Simulation summary

crystal, space group, case, theory, remark, result
BaRh3Ge2, P6/mmm, -, DFT-LDA, doubtful, density of states within about 0.4 eV of the Fermi level 0.386 states/eV per atom
K2AgVS4(010) slab, Fddd, film 9.6 angstroms in thickness, HISS, -, calculated band gap 1.93 eV
V4W5(001) slab, C2/m, film 19.5 angstroms in thickness, hybrid DFT (HSE06), -, calculated band gap 0.00 eV
SrMg2Zn2, I4/mmm, "(100) surface, 6.6 Å film", r²SCAN+rVV10, -, surface energy 0.90 J/m²
Ba4SnS5, I4/m, -, SCAN, -, onset of strong absorption (10 per μm) 1.860 eV; refractive index at 589 nm 1.913; refractive index at 193 nm 2.145; extinction coefficient at 193 nm 1.184
A15 Mo3Al, -, "niobium on the aluminum site, substitution level 1/8", DFT (r2SCAN), -, substitution energy 1.66 eV
MgHgTe2, Pmn21, -, hybrid DFT (HSE06), -, volume 34.5 Å³ per atom
CdMg3Zn2Te6, Cm, -, DFT (r2SCAN), -, formation energy -0.80 eV per atom
SrAl2Te4, Cccm, "antimony on the tellurium site (site 2 of 2), substitution level 1/24", r²SCAN+rVV10, -, net spin moment of the cell 1 μB; largest spin moment on one atom 0.314 μB
Ca2Ag3AuGe2S4Se4, P2, -, DFT (r2SCAN), -, hole mass (harmonic mean over directions) 0.529 m_e
CsScTl2Cl6, R3, -, HISS, -, calculated widest gap near the Fermi level 5.213 eV; calculated gap between filled and empty levels 5.213 eV
ordered ScTe0.5S0.5, R3m, "neutral sulfur-on-tellurium antisite defect, calculated in a cell of 28 atoms", hybrid DFT (HSE06), "doubtful: the average over energy may be far from the value at the Fermi level itself, and can even change the other way", density of states within about 0.4 eV of the Fermi level 0.290 states/eV per atom
MgMoRh2, P4/mmm, "neutral magnesium-on-molybdenum antisite defect, vs. pure elements, 32 atoms/cell", DFT (PBEsol), -, formation energy 0.28 eV
TaCoNi(100) slab, I4mm, film 7.8 angstroms in thickness, MVS, -, net magnetic moment 0.19 μB per atom
Ti2Ir2Au, P4/mbm, "neutral Au-on-Ir antisite, 30-atom cell", hybrid DFT (HSE06), -, density of states within about 0.4 eV of the Fermi level 0.409 states/eV per atom
MnPd8, I4/mmm, -, SOGGA, -, density of states within about 0.4 eV of the Fermi level 1.279 states/eV per atom; spin polarisation near the Fermi level 13.63 %; largest spin moment on one atom 3.795 μB
ScNiC2, -, "(100)-oriented film, approx. thickness 8 Å, Co instead of the outermost Ni", DFT (PBEsol), -, mean distance to the nearest neighbour 1.736 Å; height between the outermost atoms 6.674 Å; distance from a replaced site to the nearest atom of the rest of the film 1.958 Å
Ca4SiGeO8, Cmmm, -, hybrid DFT (HSE06), -, energy of mixing from Ca2SiO4 and Ca2GeO4 in the I4/mmm structure 0.444 meV/atom
Ti4VGe3(101) slab, I4/mcm, film 8.8 angstroms in thickness, HSE12s, -, calculated band gap 0.00 eV
HfSnPtS6, P3m1, "germanium on the tin site, substitution level 1/4", PET-OMAD-S+D3(BJ) (machine-learned potential), doubtful: it relaxed to a cell whose proportions differ from the given one's by over 8%, substitution energy 0.55 eV
Y2GaTe(001) slab, Cmcm, film 10.3 angstroms in thickness, DFT (r2SCAN), -, mean distance to the nearest neighbour 2.915 Å; distance between the film's outermost nuclei 8.832 Å; shortest distance between two atoms 2.625 Å
LiMgPtSb(110) slab, F-43m, film 6.9 angstroms in thickness, DFT (r2SCAN), -, mean distance to the nearest neighbour 2.679 Å; distance between the film's outermost nuclei 7.555 Å; shortest distance between two atoms 2.630 Å
Mg6STeSe4, C2/m, -, DFT (r2SCAN), doubtful, mean electron effective mass 0.30 electron masses
Pd2AuBi, -, "(110)-oriented film, ≈9-Å-thick layer", DFT (PBEsol), -, work function 4.67 eV